Simulation summary

[harmonic transition-state theory on r2SCAN+rVV10//rev-vdW-DF2] the reaction RuO4* → RuO3* + O* on Ru(10-15) (remark: the same calculation in rev-vdW-DF2 missed its lab check on barriers; it probably has a faster way to split): log10 k_fwd (s⁻¹) at 200 °C = 11.9, log10 k_fwd (s⁻¹) at 300 °C = 12.0, log10 k_fwd (s⁻¹) at 400 °C = 12.2, log10 of the reverse rate constant in s⁻¹ at 300 °C, per site at unit coverages = 3.3, log10 of the reaction probability per gas-surface collision at 300 °C = 0.0